Calculated properties

Pt2B (space group #194) by PBEsol => density of states within about 0.2 eV of the Fermi level 0.572 states/eV per atom, Drude plasma energy (mean over directions) 6.018 eV, Drude plasma energy (in the basal plane) 6.253 eV, Drude plasma energy (along c) 5.517 eV, resistivity times mean free path, ρλ (mean over directions) 7.891 10⁻¹⁶ Ω m², resistivity times mean free path, ρλ (in the basal plane) 7.321 10⁻¹⁶ Ω m²
SnSrAs (space group #63) by optB86b-vdW (remark: doubtful) => density of states within about 0.2 eV of the Fermi level 0.383 states/eV per atom
ordered Mg0.5Hg0.5S (space group #141) by GAM => density of states within about 0.2 eV of the Fermi level 0.139 states/eV per atom
Mo2Ta (space group #227) by AM05 => density of states within about 0.2 eV of the Fermi level 1.049 states/eV per atom
T′-lanthanum cuprate (space group #139) by AM05 => density of states within about 0.2 eV of the Fermi level 0.122 states/eV per atom
SnAgNi2 (space group #194) by LAK => density of states within about 0.2 eV of the Fermi level 0.656 states/eV per atom
shandite-type In2Ni3Se2 by r2SCAN+rVV10 => density of states within about 0.2 eV of the Fermi level 0.503 states/eV per atom
SnPtLi2 (space group #216) by HISS => density of states within about 0.2 eV of the Fermi level 0.275 states/eV per atom, mean Fermi velocity 11.52 10⁵ m/s
MoHfN (space group #129) by PBEsol => density of states within about 0.2 eV of the Fermi level 0.404 states/eV per atom, shear modulus (Hill average) 152.8 GPa, Young's modulus (Hill average) 386.1 GPa, elastic constant C11 493.2 GPa, elastic constant C12 157.1 GPa, elastic constant C13 165.4 GPa
SnMgLi2Te4 (space group #10) by HSE06 => density of states within about 0.2 eV of the Fermi level 0.245 states/eV per atom
Ni3IrLu2 (space group #166) by r²SCAN => density of states within about 0.2 eV of the Fermi level 0.885 states/eV per atom
L12 ZnPt3 (space group Pm-3m) by AM05+SOC => density of states within about 0.2 eV of the Fermi level 0.922 states/eV per atom
Cu4PtTi (space group #216) by r2SCAN-L => density of states within about 0.2 eV of the Fermi level 0.420 states/eV per atom
titanium arsenide (space group #194), pressure: 7.5 GPa by r2SCAN-L => density of states within about 0.2 eV of the Fermi level 0.453 states/eV per atom
ZrHfSi (space group #129) by HISS => density of states within about 0.2 eV of the Fermi level 0.522 states/eV per atom, shear modulus (Hill average) 66.82 GPa, Young's modulus (Hill average) 171.2 GPa, elastic constant C11 171.8 GPa, elastic constant C12 97.80 GPa, elastic constant C13 87.04 GPa
Sc4Au3Cd (space group R-3m), at 3 GPa by vdW-DF3-opt2 => density of states within about 0.2 eV of the Fermi level 0.860 states/eV per atom
Co3TaTi4 (space group #123) by r2SCAN+rVV10 => density of states within about 0.2 eV of the Fermi level 0.982 states/eV per atom
MoHf2 (space group #139) by LDA => density of states within about 0.2 eV of the Fermi level 1.399 states/eV per atom, mean Fermi velocity 3.338 10⁵ m/s
Zn2CuAl (space group #194) by PBEsol => density of states within about 0.2 eV of the Fermi level 0.307 states/eV per atom
4H-silver (space group #194), [11-20] axis strained by +2.4%, remaining dimensions unchanged by TM => density of states within about 0.2 eV of the Fermi level 0.280 states/eV per atom, mean Fermi velocity 13.30 10⁵ m/s, energy relative to the unstrained cell 4.808 meV/atom, uniaxial stress, positive in tension 3.820 GPa
Pb3Si2 (space group #166), at the lattice parameters of Sn3Si2 by HSE06 => density of states within about 0.2 eV of the Fermi level 0.098 states/eV per atom
AuInSb2 (space group #115), at the lattice parameters of InGaSb2 by r²SCAN => density of states within about 0.2 eV of the Fermi level 0.518 states/eV per atom
NiAs-type scandium monotelluride, under uniaxial strain of +1.5% in the [11-20] direction by HSE06 => density of states within about 0.2 eV of the Fermi level 0.515 states/eV per atom
L12 Rh3Ta by mTASK => density of states within about 0.2 eV of the Fermi level 0.450 states/eV per atom, mean Fermi velocity 6.022 10⁵ m/s
MoGeSi (space group #123) by HSE06 => density of states within about 0.2 eV of the Fermi level 0.056 states/eV per atom
Al2PtTi (space group #123) by mBEEF => density of states within about 0.2 eV of the Fermi level 0.473 states/eV per atom, mean Fermi velocity 5.075 10⁵ m/s
Ni3Ti2 (space group #12) by LDA => density of states within about 0.2 eV of the Fermi level 0.977 states/eV per atom
Pd2P (space group Fm-3m), on the lattice of Cu2P by LDA => density of states within about 0.2 eV of the Fermi level 0.577 states/eV per atom, mean Fermi velocity 6.452 10⁵ m/s
InSr2O4 (space group #139) by TPSS => density of states within about 0.2 eV of the Fermi level 1.015 states/eV per atom
hcp gallium by r²SCAN => density of states within about 0.2 eV of the Fermi level 0.371 states/eV per atom, mean Fermi velocity 17.11 10⁵ m/s, Drude plasma energy (mean over directions) 13.22 eV, Drude plasma energy (in the basal plane) 13.23 eV, Drude plasma energy (along c) 13.19 eV, resistivity times mean free path, ρλ (mean over directions) 5.110 10⁻¹⁶ Ω m²
W3TiB4 (space group #25) by HSE06 => density of states within about 0.2 eV of the Fermi level 0.263 states/eV per atom
HfTiSSe3 (space group #156), pressure: 1 GPa by TM => density of states within about 0.2 eV of the Fermi level 0.137 states/eV per atom